ionizing electron–WCl5(OH2) collision producing WCl5 + H2O⁺ + 2e in the gas phase
functional: PBE0-D3(BJ)//ωB97X-D3(BJ)
remark: not checked against measurements
thermodynamic threshold (T = 0 K): 13.00 eV

gas-phase ion-pair formation e⁻ + CoEt(CO)3 → CoEt(CO)2⁻ (rearranged) + CO⁺ + e⁻
functional: PBE0-D3(BJ)//ωB97X-D3(BJ)
remark: not checked against measurements; the double hybrid and the other functionals disagree
thermodynamic threshold (T = 0 K): 14.11 eV

gas-phase dissociative ionization e⁻ + SnMeEt → SnEt⁺ + CH3 + 2 e⁻
functional: PBE0-D3(BJ)//ωB97X-D3(BJ)
remark: not checked against measurements
thermodynamic threshold (T = 0 K): 9.01 eV

the gas-phase dissociative ionization e⁻ + SiF3(NH2) → SiF2(NH2) + F⁺ + 2 e⁻
functional: ωB97M-V//ωB97X-D3(BJ)
remark: not checked against measurements
thermodynamic threshold (T = 0 K): 24.47 eV

the gas-phase ion-pair formation e⁻ + MgClBr → MgCl⁺ + Br⁻ + e⁻
functional: ωB97M-V//ωB97X-D3(BJ)
remark: not checked against measurements
thermodynamic threshold (T = 0 K): 8.50 eV

the gas-phase dissociative electron attachment e⁻ + SeH(iPr) → Se(iPr) + H⁻
functional: PBE0-D3(BJ)//ωB97X-D3(BJ)
remark: not checked against measurements
thermodynamic threshold (T = 0 K): 2.55 eV

gas-phase electron-impact dissociative ionization GeCl2(NH2)2 + e⁻ → Cl⁺ + GeCl(NH2)2 + 2e⁻
functional: r2SCAN-D4//ωB97X-D3(BJ)
remark: not checked against measurements
thermodynamic threshold (T = 0 K): 17.04 eV

ionizing electron–ScCl2(NCO) collision producing ScCl2 + NCO⁺ + 2e in the gas phase
functional: CCSD(T)//ωB97X-D3(BJ)
remark: not checked against measurements
thermodynamic threshold (T = 0 K): 17.29 eV

gas-phase dissociative electron attachment e⁻ + HfF4(NHMe2) → HfF3(NHMe2)⁻ + F
functional: r2SCAN-D4//ωB97X-D3(BJ)
remark: not checked against measurements
thermodynamic threshold (T = 0 K): 6.61 eV

gas-phase electron-impact dissociative ionization GeBr2I + e⁻ → I⁺ + GeBr2 + 2e⁻
functional: PBE0-D3(BJ)//ωB97X-D3(BJ)
remark: not checked against measurements
thermodynamic threshold (T = 0 K): 11.40 eV

gas-phase dissociative electron attachment e⁻ + GeMe3(NHMe) → GeMe2(NHMe)⁻ + CH3
functional: B2GP-PLYP-D3(BJ)//ωB97X-D3(BJ)
remark: not checked against measurements
thermodynamic threshold (T = 0 K): 2.07 eV

gas-phase dissociative electron attachment e⁻ + TiCl3(NHtBu) → TiCl2(NHtBu)⁻ + Cl
functional: r2SCAN-D4//ωB97X-D3(BJ)
remark: not checked against measurements
thermodynamic threshold (T = 0 K): 3.27 eV